{"compound": "HfZrCN", "space_group": "P3m1", "method": "GGA-PBEsol", "E_f [eV/atom]": -1.34}
{"compound": "InGaAl2O6", "space_group": "Cm", "method": "MACE-MPA-0 (machine-learned potential)", "remark": "doubtful: it relaxed to a cell whose proportions differ from the given one's by over 8%", "E_f [eV/atom]": -2.41}
{"compound": "Fe4Co6MnPdNi4", "space_group": "Fmmm", "method": "MACE-MPA-0 (machine-learned potential)", "E_f [eV/atom]": 0.00}
{"compound": "AlIn5P2As3Sb", "space_group": "P1", "method": "PET-MAD-S 1.6 (machine-learned potential)", "E_f [eV/atom]": -0.37}
{"compound": "ordered CoGe0.5Si0.5", "space_group": "C2/m", "method": "GGA-PBE", "E_f [eV/atom]": -0.34}
{"compound": "Pt10AuAlP2", "space_group": "Pmmm", "method": "PET-MAD-S 1.6 (machine-learned potential)", "E_f [eV/atom]": -0.44}
{"compound": "TiSSe", "space_group": "P3m1", "system": "2D sheet, 1 layer", "method": "DFT-LDA", "remark": "doubtful: it includes the strain energy of another functional's geometry", "E_f [eV/atom]": -1.25}
{"compound": "TaSi3C4", "space_group": "P3m1", "method": "SevenNet-0 (machine-learned potential)", "E_f [eV/atom]": -0.21}
{"compound": "Sb8Se5S7", "space_group": "Pm", "method": "r²SCAN+D3(BJ)", "remark": "doubtful: it includes the strain energy of another functional's geometry", "E_f [eV/atom]": -0.33}
{"compound": "In5Ga3Te2Se2S4", "space_group": "P3m1", "method": "LDA+SOC", "remark": "doubtful: it includes the strain energy of another functional's geometry", "E_f [eV/atom]": -0.46}
{"compound": "Nb2W2S6TeSe", "space_group": "Pm", "method": "PET-OMat-S (machine-learned potential)", "remark": "doubtful: it includes the strain energy of another functional's geometry", "E_f [eV/atom]": -0.80}
{"compound": "Zn5CdS2Se4", "space_group": "R3", "method": "GGA-PBEsol", "E_f [eV/atom]": -0.67}
{"compound": "TaPtS3Se", "space_group": "Pm", "system": "sheet, 1 layer", "method": "r²SCAN", "remark": "doubtful: it includes the strain energy of another functional's geometry", "E_f [eV/atom]": -0.69}
{"compound": "γ-gallium selenide", "system": "2D sheet, 1 layer", "method": "r²SCAN", "remark": "doubtful: it includes the strain energy of another functional's geometry", "E_f [eV/atom]": -0.69}
{"compound": "TiPtSi2", "space_group": "Pmn21", "method": "SevenNet-l3i5 (machine-learned potential)", "E_f [eV/atom]": -0.64}
{"compound": "HfTiVMoO8", "space_group": "P2", "method": "GGA-PBEsol", "E_f [eV/atom]": -2.74}
{"compound": "FeSe (iron(II) selenide)", "space_group": "P4/nmm", "method": "rev-vdW-DF2", "remark": "doubtful", "E_f [eV/atom]": -0.28, "experiment": "formation enthalpy -0.39 eV/atom (298 K)"}
{"compound": "CaMgTe2", "space_group": "P3m1", "method": "PET-OMAD-S (machine-learned potential)", "E_f [eV/atom]": -1.06}
{"compound": "ZrSn2S6", "space_group": "C2/m", "system": "2D sheet, 1 layer", "method": "r²SCAN+D3(BJ)", "E_f [eV/atom]": -0.89}
{"compound": "Fe6Sn2GeSi3", "space_group": "P-6m2", "method": "DFT-LDA", "remark": "doubtful: it includes the strain energy of another functional's geometry", "E_f [eV/atom]": -0.19}
{"compound": "HfGeO4 (hafnium germanate)", "space_group": "P21/c", "method": "MACE-MPA-0+D3(BJ) (machine-learned potential)", "E_f [eV/atom]": -2.76}
{"compound": "Ti2Co2NiSi4", "space_group": "P3m1", "method": "GGA-PBE", "remark": "doubtful: it includes the strain energy of another functional's geometry", "E_f [eV/atom]": -0.38}
{"compound": "Ge2SiN4", "space_group": "R3m", "method": "PET-OMat-S (machine-learned potential)", "E_f [eV/atom]": -0.29}
{"compound": "Sn2RhVTe6", "system": "2D sheet", "method": "r²SCAN", "remark": "doubtful: it includes the strain energy of another functional's geometry", "E_f [eV/atom]": -0.26}